bare Ni(111), ordered monolayer of the thiol C11H24OS (R-SH → RS* + ½ H2, R = 11-hydroxyundecyl), 3.85 molecules per nm², 1 per cell; optB88-vdW on rev-vdW-DF2 geometries (remark: this kind of calculation missed its lab check; such changes were mostly too negative; noisy by about 0.05 eV); WF shift vs. uncoated substrate: -1.51 eV
bare Pt(111) surface, ordered monolayer of the carboxylic acid C13H10O2 (R-COOH → RCOO* + ½ H2, R = biphenyl-4-yl), 3.75 × 10¹⁴ molecules/cm², 1 per cell; rev-vdW-DF2 (remark: this kind of calculation missed its lab check; such changes were mostly too negative); WF shift vs. uncoated substrate: -1.98 eV
clean (100) facet of TiN, ordered monolayer of the thiol C11H22S (R-SH → RS* + ½ H2, R = undec-10-enyl), 3.74 × 10¹⁴ molecules/cm², 1 per cell; optB88-vdW on rev-vdW-DF2 geometries (remark: this kind of calculation missed its lab check; such changes were mostly too negative; noisy by about 0.05 eV); WF shift vs. uncoated substrate: 1.18 eV
bare Rh(111) surface, ordered monolayer of the carboxylic acid C12H24O3 (R-COOH → RCOO* + ½ H2, R = 11-hydroxyundecyl), 5.36 × 10¹⁴ molecules/cm², 1 per cell; rev-vdW-DF2 (remark: this kind of calculation missed its lab check; such changes were mostly too negative); WF shift vs. uncoated substrate: -2.11 eV
pristine (110) surface of rutile SnO₂, ordered monolayer of the phosphonic acid C11H25O3P (R-PO(OH)2 → RPO3H* + H*, R = undecyl, H* on a surface anion), 4.66 × 10¹⁴ molecules/cm², 2 per cell; r2SCAN+rVV10 on rev-vdW-DF2 geometries (remark: this kind of calculation missed its lab check; sensitive to the slab's thickness; such changes were mostly too negative; not every molecule is bonded to the surface; a proton has passed between the heads, so the equation gives their average form); work function change upon coating (vacuum level shift, no band bending): -1.49 eV
bare RuAl(110), ordered monolayer of the carboxylic acid C19H38O2 (R-COOH → RCOO* + ½ H2, R = octadecyl), 5.32 molecules per nm², 2 per cell; optB88-vdW on rev-vdW-DF2 geometries (remark: this kind of calculation missed its lab check; r2SCAN+rVV10's magnetism here may be an artefact; such changes were mostly too negative; noisy by about 0.05 eV); WF shift vs. uncoated substrate: -1.55 eV
bare Ag(111) surface, ordered monolayer of the sulfonic acid C4H10O3S (R-SO3H → RSO3* + ½ H2, R = butyl), 4.63 × 10¹⁴ molecules/cm², 1 per cell; rev-vdW-DF2 (remark: this kind of calculation missed its lab check; such changes were mostly too negative); WF shift vs. uncoated substrate: -1.16 eV
clean (110) facet of RuO₂, ordered monolayer of the carboxylic acid C19H38O2 (R-COOH → RCOO* + H*, R = octadecyl, H* on a surface anion), 5.1 × 10¹⁴ molecules/cm², 2 per cell; rev-vdW-DF2 (remark: this kind of calculation missed its lab check; r2SCAN+rVV10's magnetism here may be an artefact; such changes were mostly too negative; not every molecule is bonded to the surface; protons moved, so the layer isn't quite the equation's product; without spin, though the layer may be magnetic); WF shift vs. uncoated substrate: -1.20 eV
bare Ir(111) surface, ordered monolayer of the thiol C11H24OS (R-SH → RS* + ½ H2, R = 11-hydroxyundecyl), 4.49 × 10¹⁴ molecules/cm², 2 per cell; rev-vdW-DF2 (remark: this kind of calculation missed its lab check; such changes were mostly too negative); WF shift vs. uncoated substrate: -2.37 eV
clean (101̄0) facet of AlN, ordered monolayer of the amine C12H27N (R-NH2 → RNH2*, R = dodecyl), 4.32 × 10¹⁴ molecules/cm², 2 per cell; rev-vdW-DF2 (remark: this kind of calculation missed its lab check; such changes were mostly too negative; protons moved, so the layer isn't quite the equation's product); work function change upon coating (vacuum level shift, no band bending): -0.64 eV
clean (101̄0) facet of GaN, ordered monolayer of the phosphonic acid C11H25O3P (R-PO(OH)2 → RPO3H* + H*, R = undecyl, H* on a surface anion), 2.43 × 10¹⁴ molecules/cm², 2 per cell; optB88-vdW on rev-vdW-DF2 geometries (remark: this kind of calculation missed its lab check; such changes were mostly too negative; protons moved, so the layer isn't quite the equation's product); work function change upon coating (vacuum level shift, no band bending): 0.54 eV
bare tetragonal SrTiO3(001), SrO-ended, ordered monolayer of the thiol C10H5F17S (R-SH → RS* + H*, R = 1H,1H,2H,2H-perfluorodecyl, H* on a surface anion), 1.65 molecules per nm², 1 per cell; rev-vdW-DF2 (remark: this kind of calculation missed its lab check; such changes were mostly too negative); work function change upon coating (vacuum level shift, no band bending): 0.94 eV
bare Al(111) surface, ordered monolayer of the carboxylic acid C7HF5O2 (R-COOH → RCOO* + ½ H2, R = pentafluorophenyl), 2.9 × 10¹⁴ molecules/cm², 1 per cell; r2SCAN+rVV10 on rev-vdW-DF2 geometries (remark: this kind of calculation missed its lab check; such changes were mostly too negative; a thicker slab binds a little more weakly); WF shift vs. uncoated substrate: -0.16 eV
bare Ta(110) surface, ordered monolayer of the phosphonic acid C6H6F9O3P (R-PO(OH)2 → RPO3H* + ½ H2, R = 1H,1H,2H,2H-perfluorohexyl), 2.61 × 10¹⁴ molecules/cm², 1 per cell; optB88-vdW on rev-vdW-DF2 geometries (remark: this kind of calculation missed its lab check; such changes were mostly too negative; noisy by about 0.05 eV); WF shift vs. uncoated substrate: -0.90 eV
bare α-Al2O3(1-102), ordered monolayer of the thiol C8H18S (R-SH → RS* + H*, R = octyl, H* on a surface anion), 2.74 molecules per nm², 2 per cell; optB88-vdW on rev-vdW-DF2 geometries (remark: this kind of calculation missed its lab check; such changes were mostly too negative); work function change upon coating (vacuum level shift, no band bending): 0.02 eV
bare Cu(100) surface, ordered monolayer of the carboxylic acid C12H25NO2 (R-COOH → RCOO* + ½ H2, R = 11-aminoundecyl), 5.26 × 10¹⁴ molecules/cm², 2 per cell; r2SCAN+rVV10 on rev-vdW-DF2 geometries (remark: this kind of calculation missed its lab check; such changes were mostly too negative); WF shift vs. uncoated substrate: -1.82 eV